CuAl [P-6m2], uniaxially strained by -2.25% along [0001] by PBE → lowest optical-branch frequency at the BZ center (negative for an imaginary mode) 183.7 cm-1
Mo3PdPt2Si3 [P3m1] by PBE → formation energy from the elements -0.02 eV per atom
ordered Al0.25In0.75N [Cm], ε_biax = -2.25% in the (010) plane by GFN1-xTB (tight binding) → cell volume per atom 15.7 Å³/atom
Mg6Zn2CN [P4/mmm], +1.6% biaxial strain in the (100) plane, other dimensions held by PET-OMat-S (machine-learned potential) → ΔE vs. the undeformed cell 4.042 meV/atom, average in-plane stress (tensile positive) 2.350 GPa
h-BN [P63/mmc], +1.5% uniaxial strain along [1-100] by rVV10 → mean lateral strain ε_lat -0.100 %
InGaNAs [R3m] by SevenNet-l3i5 (machine-learned potential) → G_VRH 26.55 GPa, polycrystalline Young's modulus (Hill) 70.99 GPa, c11 115.0 GPa, c12 59.80 GPa, c13 42.18 GPa, c33 134.9 GPa
HfTi3Si2Ge2 [Pm], -1.5% biaxial strain in the (001) plane by r2SCAN → DOS within ~0.2 eV of EF 0.295 states/eV per atom, ΔE vs. the undeformed cell 6.376 meV/atom, average in-plane stress (tensile positive) -4.182 GPa
HfTaSi2 [P4/mmm] by LDA → cell volume per atom 17.1 Å³/atom